tetragonal CaYSe2 (P4/mmm)
functional: DFT-r2SCAN
formation energy from the elements: -2.1 eV atom⁻¹

tetragonal MnFe3 (I4/mmm)
functional: DFT-r2SCAN
main component Vzz of the EFG tensor at Mn: 0.34 ×10²¹ V/m²
Mn-site field-gradient asymmetry parameter: 0.00
size of the Mn NMR quadrupolar coupling CQ: 2.69 MHz
highest pure quadrupole resonance frequency of manganese: 0.806 MHz